Computed values

Formula & Case & Functional & Remark & Transition level above valence band of amorphous Si3N4 (-1/-2) [eV] & Transition level below conduction band of amorphous Si3N4 (-1/-2) [eV] & Transition level above valence band of amorphous SiO2 (-1/-2) [eV] & Transition level below conduction band of amorphous SiO2 (-1/-2) [eV] \\
\hline
C_Si close to the SiO$_2$–Si$_3$N$_4$ interface & at a depth of 1.8 Å in amorphous SiO$_2$ from interface 2, with 1 N and 3 O nearest neighbors & hybrid DFT (HSE06) & one site in one model; a metastable level; includes a wider rearrangement of the stack; its depth differs with its charge; this method missed its lab check & 2.85 & 1.59 & 5.19 & 2.28 \\